At the r²SCAN-D4/SMD//B3LYP-D4 level, the aqueous GeF3-H + F⁻ reaction (Ge–H scission) (3 additional explicit H₂O, etchant at 1 mol L⁻¹, alternative pathway (associative) rather than the lowest found) (remark: this method missed its lab check; rough, as a constrained structure stands in for a saddle; ωB97M-V's barriers for Ge and SiGe are far above those from measured etch rates) shows a Δ‡G at 25 °C (greatest increase from the reactants or any preceding local minimum) of 82.4 kJ/mol.
According to r²SCAN on r²SCAN+rVV10 geometries, substitutional La on the Hf site with a paired O vacancy at the 180° domain boundary on the (010) plane in polar Pca2₁ Hf0.5Zr0.5O2 (one defect pair of net charge +1 per 53 Å² of wall, located at (0, 0, 0) and (0.25, -0.25, 0.25) of the non-polar parent cell, 3-coordinate oxygen site, cation species alternating plane by plane along c, tetragonal pattern conserved, polar layers in registry, oxygen remaining in its tetrahedral cation cage during wall motion) (remark: not checked against measurements) has an activation energy for motion of an equal area of pristine domain wall of 0.158 eV.
At the rev-vdW-DF2 level, the bond scission of adsorbed CH2C(CH2)O that gives CH2C(CH)O* and H* on copper (111) (remark: not checked against measurements) shows an energy of reaction with all species adsorbed separately of 1.06 eV.
At the optB88-vdW//r²SCAN+rVV10 level, bis(ethylcyclopentadienyl)ruthenium adsorbed on a full inhibitor layer of butylphosphonic acid (bound by BuPO3H2 → PC4H10O3* + ½ H2; 5.6 per nm²), less one molecule per cell, on bare TiN(100) slab (lateral cell area: 1.78 nm²) (remark: not checked against measurements) shows a molecular E_ads, negative for exothermic adsorption of -0.80 eV.